Task: estimate the MACE-MPA-0+D3(BJ) (machine-learned potential) result for CuSbPI (#156).
Answer: formation energy -0.1 eV per atom

Q: What does GGA-PBEsol give for α-lithium gallate?
A: The formation energy is -2.1 eV per atom.

Q: What does WC give for magnesium oxide (#186) (remark: doubtful: it includes the strain energy of another functional's geometry)?
A: The formation energy is -2.6 eV per atom.
Experimentally, MgO (rock salt, Fm-3m) has a formation enthalpy of -143.9 kcal/mol.

Q: What does MACE-MPA-0 (machine-learned potential) give for ZnSnO2 (zinc tin oxide) (#99) (remark: doubtful: it includes the strain energy of another functional's geometry)?
A: The formation energy is -1.2 eV per atom.

Task: estimate the GGA-PBE result for Fe7Co (Cmmm).
Answer: formation energy 0.0 eV per atom

Q: What does GGA-PBE give for strontium aluminum tantalate (#123) (remark: doubtful: it includes the strain energy of another functional's geometry)?
A: The formation energy is -3.0 eV per atom.

Task: estimate the r²SCAN result for Pb3Sn2ZnSe6 (lead tin zinc selenide) (#99).
Answer: formation energy -0.5 eV per atom

Q: What does DFT-LDA give for Cs2Pb2Cl3I3 (P-4m2) (remark: doubtful: it includes the strain energy of another functional's geometry)?
A: The formation energy is -1.4 eV per atom.

Task: estimate the GGA-PBE result for TiCrAlC (titanium chromium aluminum carbide) (#186).
Answer: formation energy -0.5 eV per atom

Q: What does PBE+D3(BJ) give for WMoP2Br2 (#187)?
A: The formation energy is 0.1 eV per atom.

Task: estimate the GGA-PBEsol result for dicalcium germanide (#225).
Answer: formation energy -0.6 eV per atom

Q: What does PBE+U give for Ag5CrNi4O10 (silver chromium nickel oxide) (#2)?
A: The formation energy is -0.9 eV per atom.

Task: estimate the r2SCAN+rVV10 result for BaSrSi4 (barium strontium silicide) (#164).
Answer: formation energy -0.4 eV per atom

Task: estimate the GGA-PBEsol result for Mg2YCP (#99).
Answer: formation energy -0.5 eV per atom

Task: estimate the GGA-PBE result for cristobalite silica (#92).
Answer: formation energy -2.8 eV per atom
In experiments on it, the formation enthalpy is -3.142 eV/atom (α-cristobalite, 298 K).

Task: estimate the GGA-PBEsol result for LuPb2VO6 (P4/mmm).
Answer: formation energy -2.0 eV per atom

Q: What does SevenNet-0 (machine-learned potential) give for Y2InGaO6 (P-6m2)?
A: The formation energy is -2.7 eV per atom.

Task: estimate the PET-MAD-S 1.6 (machine-learned potential) result for TaWMo2P4 (tantalum tungsten molybdenum phosphide) (#156) (remark: doubtful: it relaxed to a cell whose proportions differ from the given one's by over 8%).
Answer: formation energy 0.0 eV per atom

Task: estimate the DFT-LDA result for LiTi3S6 (lithium titanium sulfide) (#164) (remark: doubtful: it includes the strain energy of another functional's geometry).
Answer: formation energy -1.7 eV per atom

Q: What does r²SCAN give for TaNbN2 (tantalum niobium nitride) (#40) (remark: doubtful: it includes the strain energy of another functional's geometry)?
A: The formation energy is -1.3 eV per atom.

Task: estimate the DFT-LDA result for Nb2W2Se5Te3 (#6) (remark: doubtful: it includes the strain energy of another functional's geometry).
Answer: formation energy -0.5 eV per atom

Q: What does GGA-PBEsol give for SnSiGe2 (#156)?
A: The formation energy is 0.1 eV per atom.

Q: What does r2SCAN+rVV10 give for LaYCu2Sb4 (lanthanum yttrium copper antimonide) (#99)?
A: The formation energy is -0.8 eV per atom.

Q: What does rev-vdW-DF2 give for WTaSe2Te2 (#187)?
A: The formation energy is -0.4 eV per atom.

Q: What does SCAN give for Cr2OSBr2 (Pmm2) (remark: doubtful: it includes the strain energy of another functional's geometry)?
A: The formation energy is -1.4 eV per atom.

Q: What does SevenNet-l3i5 (machine-learned potential) give for Ba3HfTi2O9 (Amm2)?
A: The formation energy is -3.2 eV per atom.

Task: estimate the GGA-PBE result for In2BP3 (#156) (remark: doubtful: it includes the strain energy of another functional's geometry).
Answer: formation energy 0.1 eV per atom

Q: What does DFT-LDA give for Zn2PBr (R3m)?
A: The formation energy is -0.5 eV per atom.

Task: estimate the r²SCAN result for MgGeO2 (#99) (remark: doubtful: it includes the strain energy of another functional's geometry).
Answer: formation energy -1.8 eV per atom

Task: estimate the SevenNet-l3i5 (machine-learned potential) result for La2CuSnO6 (R-3).
Answer: formation energy -2.3 eV per atom

Task: estimate the GGA-PBEsol result for AgNbO3 (R3c).
Answer: formation energy -1.9 eV per atom

Task: estimate the RPBE result for GeSSe (C2) (C2 order) (remark: doubtful: it includes the strain energy of another functional's geometry).
Answer: formation energy -0.2 eV per atom